Calculated properties

orthorhombic YNi$_{4}$Ga (space group Cmmm) by DFT (r2SCAN) -> absorption of a small sphere in water (400 to 700 nm) 20 μm²/μm³, absorption of a small sphere in water (700 to 1350 nm) 4.4 μm²/μm³
orthorhombic Y$_{5}$Rh$_{6}$In (space group Immm) by DFT (r2SCAN) -> mean Bader charge (Y) 1.61 e, mean Bader charge (Rh) -1.39 e, mean Bader charge (In) 0.29 e
monoclinic CaAu$_{7}$In$_{2}$Si$_{2}$ (space group C2/m) by DFT (r2SCAN) -> absorption of a small sphere in water (400 to 700 nm) 18 μm²/μm³, absorption of a small sphere in water (700 to 1350 nm) 4.7 μm²/μm³
monoclinic LaCeNiSe$_{4}$ (space group P2$_{1}$/m) by DFT (r2SCAN) -> electrons per atom (filled shells, Ni 3d) 8.8, band centre from the Fermi level (filled shells, Ni 3d) -1.91 eV, electrons per atom (filled shells, Se 4p) 4.5, band centre from the Fermi level (filled shells, Se 4p) -3.30 eV